DFT results

When a sheet of HfPtSe2Te2 is calculated with PBEsol (remark: doubtful), the valence band maximum below the vacuum level is 4.6 eV.
When Bi$_{2}$ZrWO$_{8}$ (C2) (biaxial ε$_{∥}$ = -1.2%, (010) plane) is calculated with PBEsol, the hole effective mass (harmonic mean over directions) is 0.651 m_e, the E(ε) − E(0) is 3.635 meV per atom and the average in-plane stress (tensile positive) is -3.434 GPa.